DFT results

Task: estimate the ωB97X-D3(BJ) result for the Rh(CH2CHCH2)(CO)···HF precursor complex on the gas-phase oxidative-addition pathway to RhH(CH2CHCH2)F(CO) (multiplicity: singlet).
Answer: F-H bond length (bond that breaks during the reaction) 0.93 angstrom, F-H Mayer bond order (bond broken by the reaction) 0.93, d(Rh–F) for the bond formed by the reaction 2.36 angstrom, MBO of the Rh–F bond that forms in the reaction 0.15, d(Rh–H) for the bond formed by the reaction 2.71 angstrom and MBO of the Rh–H bond that forms in the reaction 0.00

Q: What does ωB97X-D3(BJ) give for F + SiCl(CH3)3 → HF + SiCl(CH2)(CH3)2 (abstraction, gas phase)?
A: The length of the new fluorine–hydrogen bond in the second reaction product is 0.93 angstrom, the BO_Mayer(F–H) of the new bond in product 2 is 0.97 and the q(F) (Hirshfeld, second product) is -0.22 e.